- MgHgS$_2$ (space group Pmc2$_1$): PET-OMat-S+D3(BJ) (machine-learned potential) enthalpy of formation -0.84 eV/atom
- BaP2 (space group I41/amd): PBEsol enthalpy of formation -0.78 eV/atom
- HfPdSi (space group Pnma): LDA (remark: doubtful: it includes the strain energy of another functional's geometry) enthalpy of formation -1.02 eV/atom
- Rb2VF4 (space group I4/mmm): HSE06 enthalpy of formation -3.04 eV/atom
- Zr$_3$VRu$_4$ (space group Im$\bar{3}$m): AM05 (remark: doubtful: it includes the strain energy of another functional's geometry) enthalpy of formation -0.43 eV/atom
- Zr$_2$ZnGa$_3$ (space group R$\bar{3}$m): r2SCAN+SOC enthalpy of formation -0.56 eV/atom
- SrGa$_2$S$_2$Se$_2$ (space group Cccm): SG4 enthalpy of formation -1.08 eV/atom
- W$_2$O$_2$IBr$_3$ (space group P1): rVV10 (remark: doubtful: it relaxed to a cell whose proportions differ from the given one's by over 8%) enthalpy of formation -1.25 eV/atom
- AlNbO4 (space group Cmmm): r2SCAN+D3(BJ) enthalpy of formation -3.04 eV/atom
- AlSnO3 (space group P-31m): vdW-DF-cx (remark: doubtful: it includes the strain energy of another functional's geometry) enthalpy of formation -2.36 eV/atom
- Ta2VSi2C5 (space group P3m1): r2SCAN+SOC enthalpy of formation -0.10 eV/atom
- Cu$_2$HgSiSe$_3$S (space group Cm): r2SCAN enthalpy of formation -0.39 eV/atom
- Ti$_2$RhNi (space group P4/mmm): RPA@r2SCAN (remark: doubtful: it includes the strain energy of another functional's geometry) enthalpy of formation -0.53 eV/atom
- Li6PO5Cl (space group F-43m): r2SCAN enthalpy of formation -2.36 eV/atom
- cubic perovskite BaNbO3 (space group Pm-3m): OFR2 enthalpy of formation -3.01 eV/atom
- InRh$_2$Si (space group P4/mmm): PBEsol enthalpy of formation -0.67 eV/atom